First-principles data

PBEsol run on Mn2FeNi3 (Pmmm), +4.5% shear strain between [010] and [100] finished: average DOS within approximately ±0.2 eV of the Fermi level = 0.996 states/eV per atom, spin polarization around the Fermi energy = -22.55 %, largest local spin magnetic moment μ_spin = 3.268 μB, elastic strain energy = 8.621 meV/atom, shear component of the stress tensor = 5.356 GPa
PBEsol run on CoAl (Cm), biaxially strained by +2% in the (010) plane, cell otherwise fixed finished: average DOS within approximately ±0.2 eV of the Fermi level = 0.882 states/eV per atom, spin polarization around the Fermi energy = -31.47 %, largest local spin magnetic moment μ_spin = 0.753 μB, mean in-plane stress (negative in compression) = 7.193 GPa